Computed values

Q: What does RPBE//rev-vdW-DF2 give for the elementary step SiH2I2* → SiHI2* + H* on the Si termination of CoSi2(111) at 9.0 nm⁻² Cl precoverage (1.12 nm² surface supercell) (remark: not checked against measurements; the surface itself rearranges; may include a further rebuilding of the surface)?
A: The surface reaction energy ΔE, each adsorbate in its own cell is 2.91 eV.